Simulation summary

* a-InGaZnO4, Zn atom (bonded to 5 O at 1.96 to 2.30 Å), quenched, defect-free, sample ID 3: LAK on r2SCAN geometries (remark: such values missed their lab check; a learned potential made the glass) ⁶⁷Zn NMR quadrupolar coupling parameter C_Q 26.9 MHz